Computed values

Ca2MoO4 in C2/m, monoclinic, element: Li by r2SCAN+U -> largest strain on filling it with Li 2.4 %, mean voltage of filling it with Li 1.70 V, capacity on filling it with Li 108 mAh/g